| Compound | Space group | Case | experiment | Functional | Remark | Result |
|---|---|---|---|---|---|---|
| La5PdSe4 | I4/mmm | - | - | r2SCAN+rVV10 | - | net magnetic moment μ 0.0 μB/atom |
| cesium magnesium chloride (Cs$_4$Mg$_3$Cl$_{10}$) | Cmce, No. 64 | - | - | r²SCAN | - | formation energy from the elements -2.3 eV atom⁻¹ |
| HgGa2SiSb4 | I-42m | temperature: 300 | - | Boltzmann equation in PET-MAD, on a structure that the potential relaxed and DFT didn't | - | relative coherence contribution to the lattice thermal conductivity at 300 K (BTE, machine-learned potential) 1.68 %; Γ$_{4ph}$/Γ$_{total}$ of heat-carrying modes (300 K, BTE, ML potential) 16.4 %; κ-weighted median phonon MFP (MLIP, BTE, 300 K) 161.6 nm; MLIP lattice thermal conductivity in the a direction at 300 K from the phonon BTE 6.54 W/m·K; lattice thermal conductivity along the b axis at 300 K from the Boltzmann transport equation with a machine-learning potential 6.54 W/m·K; lattice contribution to the c-axis thermal conductivity at 300 K from Boltzmann transport theory with a machine learning potential (MLP) 5.30 W/m·K |
| MgZn4InGaO8 | R3m | - | - | r²SCAN | - | theoretical density 5.63 g/cm3; formation energy with respect to competing phases 21 meV/atom; energy of cohesion 4.29 eV atom⁻¹ |
| RbAu2In3 | P-3m1 | - | - | r²SCAN | - | compression modulus 32 GPa |
| Ca2TaNbO4F2 | Pma2 | - | - | r2SCAN, harmonic | - | lowest optical phonon frequency ω$_{opt}$(Γ) in r2SCAN (< 0 if imaginary) 34 1/cm; highest q = 0 phonon frequency from the analytic part of the r2SCAN dynamical matrix 711 1/cm; r2SCAN frequency of the softest cell-doubling mode (imaginary shown as negative) 20 1/cm; r2SCAN most negative phonon frequency (0 if no imaginary modes) 0 1/cm; upper limit of the r2SCAN phonon spectrum 721 1/cm; r²SCAN mean phonon frequency 340 1/cm |
| CdZnGa3As3S2 | Cmc21 | - | - | r²SCAN | - | theoretical E$_g$ 1.0 eV |
| YTa3S6 | P6322 | (0001) surface | - | r2SCAN+rVV10 | - | specific surface energy 1.2 J/m2 |
| platinum gold hydride (PtAu$_4$H) | R$\bar{3}$m, No. 166 | - | - | r2SCAN+D4 | - | formation energy with respect to competing phases 28 meV/atom |
| SrCaSbI | R3m, No. 160 | - | - | rev-vdW-DF2 | - | theoretical E$_g$ 1.1 eV |
| indium gallium nitride (InGa$_2$N$_3$) | Cc, No. 9 | - | - | HSE | - | theoretical E$_g$^dir 1.90 eV |
| mitrofanovite Pt$_3$Te$_4$ | - | - | - | Ziman's formula (on r2SCAN's electron-phonon coupling, with PBEsol's spin-orbit correction) | - | (1/ρ)(dρ/dT) of the phonon-limited resistivity at 300 K in r2SCAN with any SOC correction 0.348 % per K |
| Lu$_2$NiB$_3$C$_3$Bi | R3, No. 146 | - | - | r²SCAN | - | net magnetic moment μ 0.0 μB/atom |
| Hf3TiNbN5 | Cm | - | - | GGA-PBEsol | - | theoretical density 11.39 g/cm3; formation energy with respect to competing phases 41 meV/atom; DOS(E$_F$) 0.26 per eV per atom |
| ordered GeTe$_{0.75}$S$_{0.25}$ | R$\bar{3}$m, No. 166 | temperature: 300 | - | Boltzmann equation in r2SCAN+rVV10 | - | average κ$_L$ at 300 K (BTE, r2SCAN) 3.11 W/m·K; lowest directional κ$_L$ at 300 K (r2SCAN, phonon BTE) 0.86 W/m·K; κ$_{ph}$ anisotropy ratio (max/min, 300 K, r2SCAN-BTE) 4.92; mean relative phonon linewidth at 300 K (BTE, r2SCAN) 2.01 %; ratio of coherence conductivity κ$_c$ to total lattice thermal conductivity κ$_L$ at 300 K (BTE with the r2SCAN functional) 5.29 % |
| titanium molybdenum carbide (TiMoC$_2$) | P2$_1$/c, No. 14 | - | - | r²SCAN | - | shear modulus μ 199 GPa; Young modulus 487 GPa |
| intermetallic Sc$_2$TcBe | Fm$\bar{3}$m, No. 225 | - | - | r²SCAN | - | compression modulus 112 GPa |
| rubidium silver gallium sulfide (Rb$_3$Ag$_2$GaS$_4$) | P2$_1$/c, No. 14 | - | - | r2SCAN+rVV10 | - | shear modulus μ 8 GPa; Young modulus 21 GPa |
| PbTh2O2 | I4/mmm | (102) surface | - | r²SCAN | - | specific surface energy 1.0 J/m2 |
| HgZn2Te3 | Cc | - | - | AMSET (on r2SCAN's bands) | - | photodiode electron mobility μ$_n$ 1002.1 cm²/Vs; mobility μ$_p$ of holes in the photodiode material 55.7 cm²/Vs |
| LiBe$_2$BO$_4$ | Pmn2$_1$, No. 31 | - | - | r²SCAN | - | formation energy from the elements -2.8 eV atom⁻¹ |
| barium indium oxide (BaInO) | Pbcm, No. 57 | - | - | r²SCAN | - | mean atomic volume 23 A^3/atom |
| InAl4Bi2Sb3 | R3m | wavelength: 940, thickness: 800, diameter: 10, bias: 2.8, gap: HSE06, bands: hse06 | - | HSE06, with r2SCAN's spin-orbit correction | - | theoretical photodiode E$_g$ 0.68 eV |
| Hg$_2$Si$_3$O$_8$ | P2$_1$/c, No. 14 | - | - | r²SCAN | - | mean atomic volume 16 A^3/atom |
| hexagonal MnTe | - | - | ordered moment 5 μB (NiAs type, for Mn) | r²SCAN | - | maximum magnetic moment on an individual atom 4.38 μB; μ_0M_s 0.00 T; E(lowest non-FM order) − E(FM) -151 meV per magnetic atom |
| Te5Se | C2/c | - | - | r²SCAN | - | theoretical density 5.23 g/cm3; energy of cohesion 2.28 eV atom⁻¹ |
| thallium copper selenide (TlCuSe$_4$) | P2$_1$2$_1$2$_1$, No. 19 | temperature: 300 | - | Boltzmann equation in the hybrid HSE06 | relaxed again to a volume 9% larger than its try's | average phonon linewidth as a percentage of frequency at 300 K from a BTE calculation at the HSE06 level 9.25 % |
| ScSiSe | P4/nmm | - | - | GGA-PBEsol | - | net magnetic moment μ 0.0 μB/atom |
| NbCoGe | F-43m | - | - | HSE | - | theoretical E$_g$^dir 2.00 eV |
| palladium tin oxide (PdSn$_2$O$_6$) | P4$_2$/mnm, No. 136 | - | - | r²SCAN | - | mean atomic volume 12 A^3/atom |
| lithium tungsten selenide (Li$_2$WSe$_4$) | I$\bar{4}$, No. 82 | - | - | r2SCAN+rVV10 | - | compression modulus 21 GPa |
| GaRh3O6 | Pc | - | - | r²SCAN | - | formation energy from the elements -1.2 eV atom⁻¹ |